Simulation summary

Crystal	System	Method	Remark	Intrinsic-atomic-orbital (IAO) charge of O (ground state) [e]
a-Al2O3 on a-InGaZn4O7	O atom (bonded to 1 W at 1.81 Å and 1 Zn at 1.98 Å with an angle of 145°; bonded to the added W; 1.4 Å into the amorphous InGaZn4O7 from the interface) at W on Zn's site with added H (charge +5; 1.9 Å into the amorphous InGaZn4O7 from the interface) in a stack	HSE	one small model of the interface; includes a wider rearrangement of the stack; an unsure alignment	-0.87
SiO2/4H-SiC(11-20) structure after nitridation	O atom (bonded to 2 Si at 1.64 Å with an angle of 123°; 5.8 Å from the defect's centre; 3.8 Å into the amorphous SiO2 from the other interface) at interstitial H (charge +1; 3.1 Å into the amorphous SiO2 from the interface) in a stack	HSE	one small model of the interface	-0.91